A Co atom (in C11H10Co2O5; bonded to 5 C, and to 2 Co of the surface) of the adsorbed product of the step CCTBA → CO* + C11H10Co2O5* (CCTBA dissociates at its Co-C bond) on bare Co(0001) (coverage 1.19 per nm²) was studied in PBEsol ΔSCF on r²SCAN+rVV10 geometries (remark: not checked against measurements; the product may have lower forms; less sure for a transition metal in a compound), where its core-level Co 2p3/2 binding-energy shift (relative to Co bonded to 5 C and Co in gaseous CCTBA, after adding the adsorbate-free surface's work function) equals -2.63 eV.